Computed values

Within an optimally tuned hybrid (PBE-based, with a spin-orbit correction), MgBaKF<sub>5</sub> (P4/nmm) is found to have a min. direct gap minus E<sub>g</sub> (optimally tuned hybrid DFT) of 0.00 eV.
Within GGA-PBE, BeNiTmSi (Cmcm) (remark: 4f moments left out) is found to have a net magnetization of 0.00 μB per atom.
BaHfWO6 (P312) was studied in PBE0, where its net magnetization equals 0.00 μB per atom.
Within r²SCAN+U, FeF4 (C2/c) is found to have a V/N of 14.2 Å3/atom.
Within r2SCAN meta-GGA, Zn<sub>9</sub>Th<sub>2</sub>La (R-3m) is found to have a D<sub>calc</sub> of 8.65 g cm⁻³, a cohesion energy of 2.71 eV per atom and a density of states at the Fermi level of 0.578 per eV per atom.
Within r2SCAN meta-GGA, Al<sub>3</sub>Co<sub>8</sub>Nb<sub>4</sub>Si (Pm-3m) is found to have a net magnetization of 0.56 μB per atom.
Within r2SCAN meta-GGA, OsFeBa<sub>2</sub>O<sub>6</sub> (P-3m1) is found to have a heat of formation of -2.23 eV per atom.
Within r2SCAN meta-GGA, the (331) surface of YPd2Sn (Fm-3m) is found to have a surface energy γ of 1.21 J/m2.
Al<sub>4</sub>Zn<sub>2</sub>Cu<sub>2</sub>Te<sub>9</sub> (C2) was studied in r²SCAN+rVV10, where its D<sub>calc</sub> equals 5.18 g cm⁻³, its energy relative to competing phases equals 9 meV per atom and its cohesion energy equals 3.36 eV per atom.
Within GGA-PBEsol, NpNiB4 (Pbam, no. 55) is found to have a heat of formation of -0.38 eV per atom.
Within r2SCAN meta-GGA, Na2Fe(SO4)2 (C2/c) is found to have a maximum local moment m<sub>max</sub> of 3.46 μB, a saturation magnetisation μ_0M_s of 0.00 T and a magnetic energy difference ΔE = E<sub>other</sub> − E<sub>FM</sub> (lowest-energy other order) of -5 meV per magnetic atom.
Within r2SCAN meta-GGA, MoW<sub>3</sub>TiC<sub>5</sub> (R3m) is found to have a V/N of 10.2 Å3/atom.
NiMnS2 (P63mc) (element: Ni) was studied in r²SCAN+U (U by linear response), where its r2SCAN bandgap with only the r2SCAN-derived Hubbard U equals 2.14 eV.
Mn<sub>2</sub>O<sub>5</sub>As (C2/c) was studied in a study of an altermagnet's splitting in HSE06 (with r²SCAN's k-mesh correction) (remark: from a coarse k-mesh), where its mean AM spin splitting at the HSE06 level equals 0.069 eV.
LaTeI (P21/c) was studied in HSE06 hybrid DFT, where its calculated smallest direct gap equals 2.32 eV.
ErS<sub>2</sub> (I4/mmm) was studied in r2SCAN meta-GGA (remark: 4f moments left out), where its net magnetization equals 0.00 μB per atom.